Simulation summary

PBEsol gives a (100) film of LaAg2Zn2 (about 8 Å thick (on the ordered crystal's own axes), with Hg for the outermost Ag) a mean distance to the nearest neighbour of 2.660 Å, a height between the outermost atoms of 6.507 Å and a distance from a replaced site to the nearest atom of the rest of the film of 2.668 Å.
r2SCAN gives the (11-20) surface of Ta2Mo2CN [P-3m1] (9.3 Å film) a mean distance to the nearest neighbour of 2.083 Å, a distance between the film's outermost nuclei of 7.695 Å and a shortest distance between two atoms of 1.966 Å.
r2SCAN gives the (010) surface of FePd2Ni6 [C2/m] (5.3 Å film) a mean distance to the nearest neighbour of 2.446 Å, a distance between the film's outermost nuclei of 3.741 Å and a shortest distance between two atoms of 2.387 Å.
HSE06+D3 predicts that a two-dimensional crystal of rhodium bromide (RhBr3) [C2/m] (2 layers thick) has a mean distance to the nearest neighbour of 2.475 Å, a height between the outermost atoms of 9.072 Å and a mean spacing of the layers of 6.276 Å.
r2SCAN predicts that the Ta4FeCo(100) surface [I422] (6.0 Å thick) has a mean distance to the nearest neighbour of 2.455 Å, a distance between the film's outermost nuclei of 4.484 Å and a shortest distance between two atoms of 2.372 Å.
PBEsol gives the B2 ErZn(110) surface [Pm-3m] (9.9 Å thick) a mean distance to the nearest neighbour of 2.968 Å, a distance between the film's outermost nuclei of 7.513 Å and a shortest distance between two atoms of 2.949 Å.
r2SCAN gives the Pd2Au3In2(100) surface [C2/m] (8.6 Å thick) a mean distance to the nearest neighbour of 2.742 Å, a distance between the film's outermost nuclei of 7.537 Å and a shortest distance between two atoms of 2.616 Å.
r2SCAN predicts that the PtPd3(11-20) surface [P-6m2] (5.5 Å thick) has a mean distance to the nearest neighbour of 2.633 Å, a distance between the film's outermost nuclei of 4.069 Å and a shortest distance between two atoms of 2.497 Å.